Calculated properties

## Nb2MoRu [P4/mmm]
MS2 results
near-Fermi-level density of states (DOS, window half-width ≈ 0.4 eV): 0.503 states/eV per atom

## Co6NiCu3 [P3m1]
LDA results
near-Fermi-level density of states (DOS, window half-width ≈ 0.4 eV): 1.085 states/eV per atom
spin polarization near the Fermi level: -47.38 %
largest local spin magnetic moment μ_spin: 1.542 μB

## Hf2W2C3Si [P63/mmc]
MS-B86bl results
near-Fermi-level density of states (DOS, window half-width ≈ 0.4 eV): 0.345 states/eV per atom

## Mg3Au2In [Pmc21], Zn at the In position (Zn_{In}), 1 in every 4 substituted
HSE06 results
near-Fermi-level density of states (DOS, window half-width ≈ 0.4 eV): 0.251 states/eV per atom

## AlB2-type HfB2 [P6/mmm]
mBEEF results
near-Fermi-level density of states (DOS, window half-width ≈ 0.4 eV): 0.089 states/eV per atom

## TiAgZn6 [P4/mmm], Li at the Zn position (Li_{Zn}) (next to 2 Ag, 2 Ti and 8 Zn), 1 in every 24 substituted
r2SCAN results
near-Fermi-level density of states (DOS, window half-width ≈ 0.4 eV): 0.346 states/eV per atom

## CsGaP [Immm], Si at the P position (Si_{P}), 1 in every 10 substituted
HSE06 results
near-Fermi-level density of states (DOS, window half-width ≈ 0.4 eV): 0.169 states/eV per atom

## YRhPtSi2 [Cmme], Zr substituting for Y, 1 in 6
vdW-DF3-opt1 results
near-Fermi-level density of states (DOS, window half-width ≈ 0.4 eV): 0.391 states/eV per atom